First-principles data

Na$_{2}$CeNpSe$_{4}$ (P2/m), 237Np Mössbauer resonance / r²SCAN+rVV10 / isomer shift at Np nuclei (NpAl$_{2}$ standard): 23 mm/s
FrAcSe2 (R-3m) / r²SCAN+rVV10 / formation energy from the elements: -2.06 eV per atom